{"formula": "thermal TiSi2 ALD on Si-terminated C49-TiSi2(021) (a < c < b) using TiI4/SiH3Cl cycles", "case": "doses: 10 Pa for 2 s then 100 Pa for 10 s, with 5 s purges", "xc": "a mean-field microkinetic model on RPBE//rev-vdW-DF2 (worse than guessing on published processes)", "remark": "this model missed its lab check; some by-products' volatility is assumed; no growth of TiSi2; that may be false, as this functional puts deposition too far uphill", "net Si growth per cycle (100 °C) [atoms/nm²]": 0.00, "net Ti growth per cycle (100 °C) [atoms/nm²]": 0.00, "net Si growth per cycle (300 °C) [atoms/nm²]": -0.062, "net Ti growth per cycle (300 °C) [atoms/nm²]": -0.032}
{"formula": "WSi2 film grown by thermal ALD from sequential WOCl4 and Si3H8 exposures, in that order, on Si-terminated tetragonal-phase WSi2(112)", "case": "doses: 10 Pa for 2 s then 100 Pa for 10 s, with 5 s purges", "xc": "a mean-field microkinetic model on r2SCAN+rVV10//rev-vdW-DF2 (worse than guessing on published processes)", "remark": "this model missed its lab check; some by-products' volatility is assumed; saturation is unsure, as dense layers rebuild the surface; no growth of WSi2, with solid SiO2 favoured; that may be false, as this functional puts deposition too far uphill", "net Si growth per cycle (100 °C) [atoms/nm²]": 0.00, "net W growth per cycle (100 °C) [atoms/nm²]": 0.00, "net Si growth per cycle (400 °C) [atoms/nm²]": 0.00, "net W growth per cycle (400 °C) [atoms/nm²]": 0.00}
{"formula": "thermal ALD of TaSi2 on Si-terminated TaSi2(10-12) from Ta((CH3)3CN)(N(CH3)2)3, then SiH2Cl2", "case": "doses: 10 Pa for 2 s then 100 Pa for 10 s, with 5 s purges", "xc": "a mean-field microkinetic model on rev-vdW-DF2 (worse than guessing on published processes)", "remark": "this model missed its lab check; growth from the precursor alone may be false; the model has no sink for the precursor's carbon, so any that stays limits growth; some by-products' volatility is assumed; saturation is unsure, as dense layers rebuild the surface; no growth of TaSi2, with solid Si3N4 favoured; that may be false, as this functional puts deposition too far uphill", "net Si growth per cycle (300 °C) [atoms/nm²]": 0.0068, "net Ta growth per cycle (300 °C) [atoms/nm²]": 0.00, "net Si growth per cycle (400 °C) [atoms/nm²]": 0.059, "net Ta growth per cycle (400 °C) [atoms/nm²]": 0.030}